Computed values

Q: What does DFT (LDA) give for BBe2F2O3Rb in R32, #155?
A: The conduction-band effective mass is 0.54 m₀.

Task: estimate the DFT-PBE result for Pb2BiTaO6 in Fm-3m.
Answer: conduction-band effective mass 0.32 m₀

Q: What does GFN1-xTB (tight binding) give for alpha-silicon nitride (uniaxially strained by -0.5% along [0001])?
A: The conduction-band effective mass is 0.87 m₀.
As measured, Si3N4 (amorphous) has an electron mass of 0.5 m_e (film, approximate value).

Q: What does DFT (LDA) give for ordered Cd0.25Zn0.75Se0.5Te0.5 in Pm, #6 (pressurized to 1 GPa)?
A: The conduction-band effective mass is 0.07 m₀.

Q: What does r2SCAN+D3(BJ) give for Sn5MgO6 in P4mm (+2.25% biaxial strain in the (001) plane)?
A: The conduction-band effective mass is 0.37 m₀.

Task: estimate the DFT-PBEsol result for ordered In0.4Al0.6P0.4As0.6 in R3m, #160 (pressurized to 2 GPa).
Answer: conduction-band effective mass 0.35 m₀

Task: estimate the DFT-PBEsol result for K2AgAlCl6 in Fm-3m.
Answer: conduction-band effective mass 0.31 m₀

Q: What does DFT-PBEsol give for orthorhombic magnesium silicon nitride (-3% biaxial (100) strain at constant perpendicular cell length)?
A: The conduction-band effective mass is 0.38 m₀.

Task: estimate the DFT-PBE result for As3Ga5InP3 in P3m1, #156.
Answer: conduction-band effective mass 0.04 m₀

Q: What does r2SCAN+D3(BJ) give for ordered Hf0.5Zr0.5SnS4 in Pm, #6 (under biaxial strain of +2% in the (001) plane)?
A: The conduction-band effective mass is 0.86 m₀.

Q: What does revTPSS give for silver tantalate in R-3c, #167 (uniaxially strained by -0.75% along [0001])?
A: The conduction-band effective mass is 0.45 m₀.

Task: estimate the mBJ result for H2O5SZn in P-1, #2 (under biaxial strain of -3.6% in the (100) plane) (remark: doubtful: the differences between the cells may be largely numerical noise or rounding).
Answer: conduction-band effective mass 0.56 m₀

Task: estimate the DFT-r2SCAN result for KNbSe3 in R3m, #160 (remark: doubtful).
Answer: conduction-band effective mass 0.42 m₀

Q: What does DFT-PBEsol give for M'-type yttrium tantalate (uniaxially strained by -2% along [010]) (remark: doubtful: the k-points may have missed a band edge, or a crossing of bands)?
A: The conduction-band effective mass is 1.72 m₀.

Q: What does DFT-PBEsol give for ordered CsTlBr0.5Cl2.5 in I4mm, #107 (uniaxially strained by -2.4% along [100])?
A: The conduction-band effective mass is 0.24 m₀.

Q: What does DFT-PBE give for a sheet of NbReS4?
A: The conduction-band effective mass is 0.87 m₀.

Q: What does DFT-PBEsol give for vacancy-ordered double perovskite cesium tin(IV) chloride (fixed Tl2SnCl6 cell)?
A: The conduction-band effective mass is 0.42 m₀.

Q: What does PBE+D3(BJ) give for rock-salt magnesium selenide?
A: The conduction-band effective mass is 0.29 m₀.

Task: estimate the rev-vdW-DF2 result for GaInO3 II (+2% biaxial (0001) strain at constant perpendicular cell length).
Answer: conduction-band effective mass 0.17 m₀

Q: What does DFT-r2SCAN give for SeTe2Zn3 in P3m1, #156 (under biaxial strain of -1% in the (0001) plane)?
A: The conduction-band effective mass is 0.13 m₀.

Task: estimate the LAK result for Sr2HfZrO6 in Fm-3m (at 3 GPa).
Answer: conduction-band effective mass 0.52 m₀

Task: estimate the DFT-PBE result for barium tetrafluorostannate in P2_1, #4.
Answer: conduction-band effective mass 0.97 m₀

Q: What does PBE+D3(BJ) give for 21R-silicon carbide in R3m, #160 (uniaxially strained by -0.75% along [0001])?
A: The conduction-band effective mass is 0.44 m₀.
As measured, unstrained SiC (phase not stated) has an electron mass of 0.6 m_e (mean value).

Q: What does DFT (LDA) give for Bi3GeSbTe7 in P3m1, #156 (+2.4% [11-20] uniaxial strain, lateral dimensions fixed) (remark: doubtful: the gap is so narrow that the bands may be inverted)?
A: The conduction-band effective mass is 0.10 m₀.